Calculated properties

LDA predicts that MoSeTe (space group #164) (+2.4% (0001) biaxial strain) (remark: doubtful) has a conduction-band effective mass of 0.65 mₑ.
PET-MAD-S 1.6 (machine-learned potential) gives La2CaSe4 (space group #122) a formation energy of -2.33 eV per atom.
PBEsol gives Al3InCd2O8 (space group #8) (remark: doubtful) a hole effective mass (harmonic mean over directions) of 3.237 mₑ.
PBEsol gives BeZrSi (space group #194) (-2% (11-20) biaxial strain) (remark: doubtful) an E_strain of 12.72 meV per atom.
SevenNet-0 (machine-learned potential) gives CuNdLaO4 (space group #107) a cell volume per atom of 14.3 A^3/atom.
PBEsol predicts that RuTiBa2O6 (space group #123) (-1.5% (001) biaxial strain) has a theoretical E_g of 0.00 eV.
r²SCAN+rVV10 predicts that AlCo (space group #166) (-1% (0001) biaxial strain) has an electronic DOS in a window of about ±0.2 eV centered on the Fermi energy of 0.599 states/eV per atom, an average v_F of 3.519 10⁵ m/s, a spin polarisation in the vicinity of the Fermi level of -48.51 % and a largest local spin magnetic moment μ_spin of 1.782 μ_B.
r2SCAN predicts that BiCuO2 (space group #71) has a distance from O to its farthest first-shell neighbor of 1.824 Å.